DFT results

The reaction Hf(OtBu)4 → Hf(OtBu)3* + OtBu* (Hf(OtBu)4 = tetrakis(tert-butoxo)hafnium) at a full inhibitor layer of acetylacetone (enol) (bound by Hacac → C5H7O2* + ½ H2; 2.7 per nm²) on bare Cu(111) surface (slab cell with a surface area of 1.48 nm²) was studied in r²SCAN+rVV10 (remark: not checked against measurements; an unconfirmed saddle; the inhibitors move aside, over an unknown barrier), where its ΔETS (vs. separated reactants) equals 1.12 eV, its surface reaction barrier starting from the adsorbed state equals 1.88 eV and its shift of the transition-state energy by the inhibitor, inhibited less uninhibited surface, each at its best site equals 2.15 eV.
The reaction Mo(CO)6 → Mo(CO)5* + CO at a full inhibitor layer of 1,2,4-triazole (bound by triazole + NH2* → C2H2N3* + NH3; 3.4 per nm²) on amorphous Si3N4 with 4.3 NH2 and 4.3 NH per nm² (1.16 nm² cell) was studied in r²SCAN+rVV10 (remark: not checked against measurements; its edge-sharing tetrahedra may be unusually reactive; one patch of a glass that a learned potential made; the slab has a lower form), where its ΔETS (vs. separated reactants) equals 1.07 eV, its surface reaction barrier starting from the adsorbed state equals 1.73 eV, its shift of the transition-state energy by the inhibitor, inhibited less uninhibited surface, each at its best site equals 0.53 eV, its ΔE_rxn (separated reactants → adsorbed products) equals 0.82 eV and its E(separated products) − E(separated reactants) equals 0.96 eV.